Computed values

With DFT (PBEsol), we obtain for Ca4SiGeO8 (space group Cmmm) an effective mass of electrons of 0.47 m0.
With hybrid DFT (HSE06), we obtain for a (10-10)-oriented slab of Rb2NaRhBr6 (around 13 Å in thickness, indices relative to the ordered structure's axes) a calculated E_gap of 3.2 eV.
Calculations on the (11-20) facet of rhombohedral Mn3Fe2Co2 (space group R-3m) (slab thickness = 4.8 Å) with DFT (r2SCAN) (remark: doubtful) yield a work function of 4.6 eV.
With r2SCAN+D3(BJ), we obtain for a free-standing 2D crystal of monoclinic Hf2TaSe6 (space group C2/m) (2 monolayers) a near-Fermi-level density of states (DOS, window half-width ≈ 0.2 eV) of 0.312 states/eV per atom.
Calculations on Mg-site Cd in tetragonal Mg2MnRh3 (space group P4/mmm) (1-in-8 replacement) with DFT (r2SCAN) yield a cell length a of 3.072 Å, a c lattice constant of 9.273 Å, a ⟨d_NN⟩ (dopant site, 14-fold coordination) of 2.881 Å and a relative change in mean atomic volume of 0.986 %.
Calculations on monoclinic Li2SnS3 (space group Cc) with DFT (PBEsol) yield an enthalpy of formation of -0.9 eV/atom.
Calculations on triclinic BaCoP2O7 (space group P-1) with DFT (r2SCAN) yield a calculated max. energy gap near E_F of 1.863 eV.
Calculations on a free-standing 2D crystal of monoclinic V2Sn3Se10 (space group C2/m) (2 monolayers) with rVV10 yield a work function of 5.7 eV.